First-principles data

Calculations on Ca2BiAs (space group P4/mmm) with r2SCAN+rVV10 yield a permittivity at 633 nm (ε1) of -1.0 and a permittivity at 633 nm (ε2) of 1.8.